SiO2/Si(001) interface, Si dangling bond (backed by three Si, a centre of the Pb family) near the interface, 0.9 Å into the Si from interface 1, total charge 0, reaction: Si-H + H′2 → Si-H′ + HH′ | HSE06 + transition-state theory with a kT/h prefactor (remark: one path at one site in one model; this method missed its lab check) | log10 of the ZPE-corrected forward rate constant in s⁻¹ at 125 °C: -20.5 | log10 of the ZPE-corrected forward rate constant in s⁻¹ at 400 °C: -6.6 | log10 kr (s⁻¹, ZPE-corrected, T = 125 °C): -18.5 | log10 kr (s⁻¹, ZPE-corrected, T = 400 °C): -5.5
oxygen vacancy close to the interface between SiO2 and the polar faces of 4H-SiC (model 3), 1.9 Å into the amorphous SiO2 from interface 1, the Si face, (0001), of 4H-SiC against SiO2, total charge 0, reaction: Si-Si + H2 → Si-H + H-Si | r2SCAN+rVV10 + transition-state theory with a kT/h prefactor (remark: one path at one site in one model; the reactants have a lower arrangement; not checked against measurements) | log10 of the ZPE-corrected forward rate constant in s⁻¹ at 125 °C: -9.4 | log10 of the ZPE-corrected forward rate constant in s⁻¹ at 400 °C: -0.1